First-principles data

1. PbTiK8O8 (P1, no. 1): MACE-MPA-0 (machine-learned potential) E_f -1.80 eV per atom
2. SnZnCu2S4 (I-42m, no. 121), substitutional antimony impurity at the zinc site, 1 out of 4: GGA-PBEsol substitution energy E_sub 2.78 eV
3. AlLaO3 (Cmcm, no. 63), neutral vacancy on the aluminum sublattice (site 2 of 2), 30-atom supercell, referenced to the pure elements: GGA-PBEsol defect formation enthalpy ΔH_f 12.09 eV
4. Ti, (0001) film, about 12 Å thick, with Ta for the outermost Ti: GGA-PBEsol workfunction 5.00 eV
5. PtVSi, (110) thin film, thickness: approx. 8 Å, indexing: ordered cell, substitution: Nb for outermost Si: vdW-DF-C09 net magnetization 0.30 μ_B/atom
6. phenacite-type Ge3N4(0001), 6.2 Å slab: GGA-PBE theoretical energy gap 1.22 eV
7. rhombohedral NiS(11-20), 14.1 Å slab: r2SCAN meta-GGA surface energy 0.67 J/m^2
8. SiSSe (P3m1, no. 156), substitutional gallium impurity at the silicon site, 1 out of 9: PBEsol+D3(BJ) (remark: doubtful: the moment doesn't fit the electron count, so bands are partly filled on this k-mesh) total spin magnetic moment of the cell 0.737 μB, maximum local spin moment 0.059 μB
9. Ca4AsSbO(100) (I4mm, no. 107), 9.1 Å slab: GGA-PBE ionization potential 2.78 eV
10. NiO2, neutral vacancy on the nickel sublattice in a sheet, biaxial strain ε_∥ = -1.5%, cell size 36 atoms: HSE06 hybrid DFT (remark: doubtful) theoretical largest E_g near the Fermi energy 0.924 eV
11. BaPI(010) (Cc, no. 9), 12.7 Å slab: r2SCAN meta-GGA (remark: doubtful: the cells may differ in a second way, such as a distortion that only some of them made, so their differences needn't come from the stated change) surface energy -0.31 J/m^2
12. Ga3AlIn2N6 (P1, no. 1): SevenNet-0 (machine-learned potential) bulk elastic modulus 163 GPa